DFT results

[MS1] tetragonal Al₂HfZn₃ (P4/mmm): formation energy = -0.10 eV/atom
[MACE-MPA-0 (machine-learned potential)] tetragonal YRu₂Ge₂ (I4/mmm): formation energy = -0.65 eV/atom
[rSCAN] triclinic KSO₄ (P1̄) (remark: doubtful: it includes the strain energy of another functional's geometry): formation energy = -1.57 eV/atom; vs measured: formation enthalpy = -1916.1 kJ/mol for K2S2O8 (298 K)
[r²SCAN] tetragonal LiAgAl₂S₄ (I4̄2m): formation energy = -1.19 eV/atom
[r²SCAN] cubic Hf₃VN (Pm3̄m) (remark: doubtful: a missing or small moment may come from starting with too little spin, or none): formation energy = -0.68 eV/atom
[HSE] cubic Fe₂NiPb (F4̄3m): formation energy = 0.19 eV/atom
[optB86b-vdW] cubic NbLiCu₄ (F4̄3m): formation energy = 0.14 eV/atom
[HSE] rhombohedral GeSi₁₃ (R3m) (remark: doubtful: it includes the strain energy of another functional's geometry): formation energy = 0.00 eV/atom
[vdW-DF2] rhombohedral Mg₃InGe₈ (R3̄m): formation energy = 0.04 eV/atom
[vdW-DF-cx] monoclinic Zr₂IClBr₄ (Pm): formation energy = -1.89 eV/atom
[BEEF-vdW] trigonal ZrNb₃S₈ (P3̄m1): formation energy = -1.17 eV/atom
[AM05] tetragonal MgZrCd (P4/nmm): formation energy = -0.15 eV/atom
[SCAN+rVV10] tetragonal ZnHfN₂ (I4₁/amd): formation energy = -1.20 eV/atom
[SevenNet-0 (machine-learned potential)] trigonal Ba₃ZrTi₂O₉ (P3̄m1): formation energy = -3.17 eV/atom
[SOGGA] rocksalt ZnTe: formation energy = -0.15 eV/atom; vs measured: ZnTe (zincblende, F-43m): formation enthalpy = -120.5 kJ/mol (298 K)
[HSE] tetragonal Ba₄MgCd (P4/mmm): formation energy = -0.14 eV/atom